First-principles data

According to r²SCAN+rVV10, CsLa2CuSe4 (#63) has a r.m.s. amplitude of vibration of copper parallel to the a axis at 298 K of 0.143 Å, a b-axis RMS displacement of Cu at 298 K of 0.128 Å, a Cu c-axis RMS displacement at 298 K of 0.114 Å, a r.m.s. amplitude of vibration of selenium parallel to the a axis at 298 K of 0.095 Å, a b-axis RMS displacement of Se at 298 K of 0.105 Å and a Se c-axis RMS displacement at 298 K of 0.110 Å.
At the r²SCAN+U level, FeNbO4 (#12) shows a r.m.s. amplitude of vibration of oxygen parallel to the a axis at 298 K of 0.086 Å, a b-axis RMS displacement of O at 298 K of 0.091 Å and an O c-axis RMS displacement at 298 K of 0.083 Å.
According to r²SCAN+rVV10, C4H8CuF2N2O2 (#14) has a r.m.s. amplitude of vibration of nitrogen parallel to the a axis at 298 K of 0.130 Å, a b-axis RMS displacement of N at 298 K of 0.193 Å, a N c-axis RMS displacement at 298 K of 0.155 Å, a r.m.s. amplitude of vibration of hydrogen parallel to the a axis at 298 K of 0.196 Å, a b-axis RMS displacement of H at 298 K of 0.240 Å and a H c-axis RMS displacement at 298 K of 0.191 Å.
According to DFT-r2SCAN, Ba4SrO5 (I4/m) has a Ba c-axis RMS displacement at 298 K of 0.093 Å, a Ba RMS displacement ⊥ c at 298 K of 0.097 Å, a Sr c-axis RMS displacement at 298 K of 0.110 Å, a Sr RMS displacement ⊥ c at 298 K of 0.087 Å, an O c-axis RMS displacement at 298 K of 0.119 Å and an O RMS displacement ⊥ c at 298 K of 0.111 Å.
According to DFT-r2SCAN, melilite-type Er2Be2GeO7 has an O c-axis RMS displacement at 298 K of 0.069 Å and an O RMS displacement ⊥ c at 298 K of 0.077 Å.
At the DFT-r2SCAN level, SrCa2S3 (#71) shows a r.m.s. amplitude of vibration of strontium parallel to the a axis at 298 K of 0.087 Å, a b-axis RMS displacement of Sr at 298 K of 0.084 Å, a Sr c-axis RMS displacement at 298 K of 0.089 Å, a r.m.s. amplitude of vibration of calcium parallel to the a axis at 298 K of 0.092 Å, a b-axis RMS displacement of Ca at 298 K of 0.096 Å and a Ca c-axis RMS displacement at 298 K of 0.091 Å.
According to DFT-r2SCAN, Ba5Gd8Zn4O21 (#87) has an O c-axis RMS displacement at 298 K of 0.089 Å and an O RMS displacement ⊥ c at 298 K of 0.088 Å.
According to DFT-r2SCAN, Gd5Ru2O12 (#12) has a r.m.s. amplitude of vibration of oxygen parallel to the a axis at 298 K of 0.077 Å, a b-axis RMS displacement of O at 298 K of 0.076 Å and an O c-axis RMS displacement at 298 K of 0.078 Å.